DFT results

PBEsol gives the (11-20) surface of Sn2SSe in R-3m (4.1 Å film) an E_surf of 0.21 J/m2.

PET-MAD-S 1.6 (machine-learned potential) gives the (11-20) surface of AgAlTe2 in P3m1 (4.4 Å film) an E_surf of 0.15 J/m2.

r2SCAN gives Se1 Te5 Zn6(100) surface in C2 (6.4-Å-thick slab) (remark: doubtful: it includes the strain energy of another functional's geometry) an E_surf of 0.34 J/m2.

PBEsol gives C1 Ge1 Si1 Sn1(112̄0) surface in R3m (5.6-Å-thick slab) an E_surf of 1.24 J/m2.

PET-OMat-S (machine-learned potential) predicts that α-quartz GeO₂(0001) surface (7.6-Å-thick slab) has an E_surf of 0.84 J/m2.

PBE+D3 gives chalcopyrite CuInSe₂(110) surface in I4̄2d (8.3-Å-thick slab) (remark: doubtful: it includes the strain energy of another functional's geometry) an E_surf of 0.56 J/m2.

r2SCAN predicts that the (11-20) surface of EuZn2PAs in P3m1 (6.1 Å film) (remark: doubtful: it includes the strain energy of another functional's geometry) has an E_surf of 0.81 J/m2.

PET-OMAD-S (machine-learned potential) predicts that the (010) surface of Pb5SnSe6 in C2/m (12.9 Å film) has an E_surf of 0.35 J/m2.

PBE predicts that ordered Mg₀.₅Cd₀.₅S(112̄0) surface in P3m1 (6.2-Å-thick slab) has an E_surf of 0.45 J/m2.

PET-OMAD-S+D3(BJ) (machine-learned potential) predicts that Cd2 Hg1 Te3(100) surface in I4̄m2 (9.4-Å-thick slab) has an E_surf of 0.44 J/m2.

r2SCAN gives Ge1 Mo1 Si5 W2(010) surface in Cm (4.6-Å-thick slab) an E_surf of 2.17 J/m2.

PBEsol predicts that C1 Ge4 Si5(112̄0) surface in R3m (3.8-Å-thick slab) has an E_surf of 0.74 J/m2.

PBE gives the (010) surface of TiNbMo2 in Imm2 (6.7 Å film) an E_surf of 2.48 J/m2.

PET-OMat-S (machine-learned potential) predicts that the (001) surface of pyrite-type NiS2 in Pa-3 (11.0 Å film) has an E_surf of 0.23 J/m2.

PET-MAD-S 1.6 (machine-learned potential) gives the (010) surface of ScGaN2 in Pmc21 (5.9 Å film) an E_surf of 1.79 J/m2.

PBE predicts that Ga1 Hg1(001) surface in P2₁3 (8.6-Å-thick slab) has an E_surf of 0.09 J/m2.